cubic CsRbKSb [F-43m, no. 216] by PET-MAD-S 1.6+D3(BJ) (machine-learned potential) → lowest optical phonon frequency at Γ (imaginary shown as negative) 55.90 cm⁻¹
orthorhombic TiRh$_5$ [Cmmm, no. 65] by HISS → lowest optical phonon frequency at Γ (imaginary shown as negative) 136.1 cm⁻¹
orthorhombic FeRu$_3$Ga$_{12}$ [Amm2, no. 38], +1.2% biaxial strain in the (001) plane by DFT-PBEsol → lowest optical phonon frequency at Γ (imaginary shown as negative) 62.49 cm⁻¹
orthorhombic Ti$_2$PtAu [Cmmm, no. 65] by MACE-MPA-0 (machine-learned potential) → lowest optical phonon frequency at Γ (imaginary shown as negative) 70.66 cm⁻¹
orthorhombic CaCdCu$_4$O$_6$ [Pmm2, no. 25], +3% biaxial strain in the (100) plane by DFT-PBEsol → lowest optical phonon frequency at Γ (imaginary shown as negative) 69.48 cm⁻¹
hexagonal silicon dioxide [P6$_3$22, no. 182], +3.38% shear strain between [11-20] and [1-100] by DFT (r2SCAN) → lowest optical phonon frequency at Γ (imaginary shown as negative) 16.82 cm⁻¹, polarization-averaged long-wavelength refractive index 1.448 [experimental value: unstrained SiO2 (quartz, P3121): refractive index = 1.5442 (at 589 nm, 293 K)]
Co2NiSn2 [R3m] by DFT (r2SCAN) → lowest optical phonon frequency at Γ (imaginary shown as negative) 95.17 cm⁻¹
CaZn2GaSi [I4mm], on the lattice of SrZn2GaSi by hybrid DFT (HSE06) → lowest optical phonon frequency at Γ (imaginary shown as negative) 79.64 cm⁻¹
orthorhombic RbKBr$_2$F$_2$ [Cmcm, no. 63], +3% biaxial strain in the (100) plane, other dimensions held by DFT (r2SCAN) → lowest optical phonon frequency at Γ (imaginary shown as negative) 27.89 cm⁻¹, orientationally averaged electronic relative permittivity ε$_r$,∞ 2.581, polarization-averaged long-wavelength refractive index 1.607
MnNi3Ga2 [P-3m1], +1.5% biaxial strain in the (0001) plane by DFT-PBEsol → lowest optical phonon frequency at Γ (imaginary shown as negative) 93.00 cm⁻¹
rhombohedral Zr$_3$Mg$_2$ [R-3m, no. 166], on the lattice of Ti3Mg2 by DFT (r2SCAN) → lowest optical phonon frequency at Γ (imaginary shown as negative) 108.0 cm⁻¹
NbZr2C [Cmcm], +2% biaxial strain in the (010) plane by DFT (r2SCAN) → lowest optical phonon frequency at Γ (imaginary shown as negative) 38.63 cm⁻¹
tetragonal NiCu$_2$ [I4/mmm, no. 139], -2.4% uniaxial strain along [110] by vdW-DF-C09 → lowest optical phonon frequency at Γ (imaginary shown as negative) 160.2 cm⁻¹
tetragonal KCoO$_2$ [P4/nmm, no. 129], -2% biaxial strain in the (001) plane by B3LYP (remark: not the ground state) → lowest optical phonon frequency at Γ (imaginary shown as negative) 104.8 cm⁻¹
rhombohedral RuPdO$_2$ [R-3m, no. 166] by DFT-PBEsol → lowest optical phonon frequency at Γ (imaginary shown as negative) 123.4 cm⁻¹
monoclinic ScBiS$_2$ [C2/c, no. 15], -2.4% uniaxial strain along [010], other dimensions held by DFT-PBEsol → lowest optical phonon frequency at Γ (imaginary shown as negative) 37.57 cm⁻¹
orthorhombic In$_2$Al$_2$NP$_3$ [Pmm2, no. 25], -1.5% uniaxial strain along [010] by DFT (r2SCAN) → lowest optical phonon frequency at Γ (imaginary shown as negative) 69.05 cm⁻¹
tetragonal HfZr$_3$Ta$_4$N$_4$ [I4mm, no. 107] by DFT (r2SCAN) → lowest optical phonon frequency at Γ (imaginary shown as negative) 112.9 cm⁻¹
Ag2Tl2S3Se [C2] by DFT (r2SCAN) → lowest optical phonon frequency at Γ (imaginary shown as negative) 25.64 cm⁻¹
V2MoAu [P4/mmm] by HSEsol → lowest optical phonon frequency at Γ (imaginary shown as negative) 123.4 cm⁻¹
tetragonal Zr$_3$In$_2$Al [P4/mmm, no. 123] by DFT-PBEsol → lowest optical phonon frequency at Γ (imaginary shown as negative) 78.38 cm⁻¹, ab-plane electron-phonon resistivity at room temperature 15.45 μΩ-cm, 300 K lattice-scattering resistivity along c 56.00 μΩ-cm, electron-phonon coupling strength λ 0.385, electronic mean free path at room temperature 6.404 nm
InMg5 [P4/mmm] by PET-OMAD-S (machine-learned potential) → lowest optical phonon frequency at Γ (imaginary shown as negative) 59.41 cm⁻¹
rhombohedral Cd$_3$ZnSeTe$_3$ [R3m, no. 160] by PET-OMAD-S (machine-learned potential) → lowest optical phonon frequency at Γ (imaginary shown as negative) 24.26 cm⁻¹, orientation-averaged phonon thermal conductivity at room temperature 3.801 W/(m·K), lattice thermal conductivity κ$_⊥$ (normal to c) at room temperature 4.225 W/(m·K), c-axis phonon thermal conductivity κ$_{ph}$ at room temperature 2.953 W/(m·K), κ$_l$,avg (300 K, no isotope scattering) 3.853 W/(m·K)
triclinic Ag$_4$Zn$_2$Si$_2$Se$_3$S$_5$ [P1, no. 1], +4.5% uniaxial strain along [100], other dimensions held by DFT-PBEsol → lowest optical phonon frequency at Γ (imaginary shown as negative) 35.48 cm⁻¹
orthorhombic NbVO$_5$ [Ama2, no. 40], +2.4% biaxial strain in the (001) plane by DFT (r2SCAN) → lowest optical phonon frequency at Γ (imaginary shown as negative) 33.54 cm⁻¹, orientationally averaged electronic relative permittivity ε$_r$,∞ 3.426, polarization-averaged long-wavelength refractive index 1.851
trigonal CuInSb [P3m1, no. 156] by SevenNet-l3i5 (machine-learned potential) → lowest optical phonon frequency at Γ (imaginary shown as negative) 67.76 cm⁻¹
tetragonal Ru$_5$NiAl$_6$ [P4/mmm, no. 123] by PET-OMat-S (machine-learned potential) → lowest optical phonon frequency at Γ (imaginary shown as negative) 68.55 cm⁻¹
tetragonal HfZrTi$_2$P$_2$ [I4mm, no. 107] by DFT (r2SCAN) → lowest optical phonon frequency at Γ (imaginary shown as negative) 125.6 cm⁻¹
tetragonal Cr$_2$Pt$_3$ [I4/mmm, no. 139], on the lattice of V2Pt3 by PET-OMat-S (machine-learned potential) → lowest optical phonon frequency at Γ (imaginary shown as negative) 60.35 cm⁻¹
rhombohedral SrAg$_4$Sb$_2$ [R-3m, no. 166], +2% uniaxial strain along [11-20] by PET-OMat-S (machine-learned potential) → lowest optical phonon frequency at Γ (imaginary shown as negative) 38.13 cm⁻¹
NaK3S2 [P-4m2] by MACE-MPA-0 (machine-learned potential) → lowest optical phonon frequency at Γ (imaginary shown as negative) 62.12 cm⁻¹
tetragonal Ti$_4$TaCo$_3$ [P4/mmm, no. 123], +1.6% uniaxial strain along [110] by hybrid DFT (HSE06) → lowest optical phonon frequency at Γ (imaginary shown as negative) 68.48 cm⁻¹